Simulation summary

When SiBr3CH3 adsorbed on Mo(110) is calculated with r2SCAN+rVV10//rev-vdW-DF2 (remark: the same calculation in rev-vdW-DF2 missed its lab check on binding energies), the adsorption free energy in the harmonic approximation at 200 °C and 10 Pa is 0.15 eV, the adsorption free energy in the harmonic approximation at 300 °C and 10 Pa is 0.40 eV and the adsorption free energy in the harmonic approximation at 400 °C and 10 Pa is 0.65 eV.